Simulation summary

rhombohedral nickel monoselenide by LDA → density of electronic states g(E) within roughly 0.2 eV on either side of the Fermi level 0.555 states/eV per atom
MgGa2Sb2 (space group R-3m) by r2SCAN → density of electronic states g(E) within roughly 0.2 eV on either side of the Fermi level 0.122 states/eV per atom
PdAu (space group R-3m), (10-10) plane strained biaxially by -1.5%, remaining dimensions unchanged by WC → density of electronic states g(E) within roughly 0.2 eV on either side of the Fermi level 0.641 states/eV per atom, average Fermi velocity 5.189 10⁵ m/s
FeCo2Ni4Zn (space group Pmm2) by PBEsol → density of electronic states g(E) within roughly 0.2 eV on either side of the Fermi level 0.873 states/eV per atom, spin polarization near EF -57.70 %, largest on-site spin moment 2.655 μB